Computed values

At the r2SCAN+rVV10 level, the thallium indium tin chloride Tl2In2SnCl6 (C2/m, monoclinic) shows an atomic volume of 33 Å3/atom. At the DFT-r2SCAN level, orthorhombic perovskite PrInO3 shows an average partial charge on praseodymium by Bader partitioning of 2.21 e, an average partial charge on indium by Bader partitioning of 1.93 e and an average partial charge on oxygen by Bader partitioning of -1.38 e.